1. CsK<sub>2</sub>Br<sub>3</sub>(010) slab in Immm, No. 71, thickness t = 10.3 Å: HSE06 CBM depth below vacuum 1.22 eV
2. CaAu<sub>2</sub>In<sub>2</sub>(100) slab in I4/mmm, No. 139, thickness t = 4.3 Å: HISS (remark: doubtful: it includes the strain energy of another functional's geometry) specific surface energy 0.79 J m-2
3. SrCa<sub>11</sub> in P4/mmm, No. 123, Y dopant on a Ca site (Y<sub>Ca</sub>) (site 3 of 5), site fraction 1/22: r²SCAN cell parameter a 5.619 angstrom, length of lattice vector c 16.62 angstrom, mean distance between the dopant and its 12 nearest neighbours 3.888 angstrom, relative change in mean atomic volume -1.268 %
4. Nb3B4 in C2/m, C substituting for B (3-fold site), 1 in 20: PBEsol density of electronic states g(E) within roughly 0.4 eV on either side of the Fermi level 0.311 states/eV per atom